We ran r²SCAN+rVV10 on B7AlN4P4 (P3m1, no. 156) (remark: doubtful: it includes the strain energy of another functional's geometry) and found that its formation enthalpy is -0.5 eV/atom.

We ran rVV10 on ordered BCl0.5Br2.5 (Pm, no. 6) and found that its formation enthalpy is -0.8 eV/atom.

When hexagonal diamond Sn (P63/mmc) (-1.5% biaxial strain in the (0001) plane, other dimensions held) is calculated with SCAN, the mean density of states in a window of roughly ±0.2 eV centred on EF is 0.055 states/eV per atom.

We ran BEEF-vdW on MgGa2GeN4 (I-42m) (-1.5% uniaxial strain along [001]) and found that its V/N is 12 A^3/atom.